## Ru5Co4Ni (space group P4/mmm, #123), at the lattice parameters of Fe5Co4Ni
PBEsol results
mean distance to the nearest neighbour: 2.423 Å
mean distance from the Ru site to its 8 nearest neighbours: 2.425 Å

## SrAl4 (space group I4/mmm, #139), +3% equibiaxial strain in (110), other strain components zero
PBEsol results
mean distance to the nearest neighbour: 2.840 Å
shortest distance from Al to its first shell of neighbours: 2.683 Å
longest distance from Al to its first shell of neighbours: 2.719 Å

## HfWAl (space group P-6m2, #187), at the lattice parameters of TiWAl
PBEsol results
mean distance to the nearest neighbour: 2.618 Å
mean distance from the Hf site to its 11 nearest neighbours: 2.783 Å

## ZrNCl, sheet, +2.4% biaxial strain in its plane
PBEsol results
mean distance to the nearest neighbour: 2.301 Å
height between the outermost atoms: 5.497 Å
shortest distance from N to its first shell of neighbours: 2.145 Å
longest distance from N to its first shell of neighbours: 2.173 Å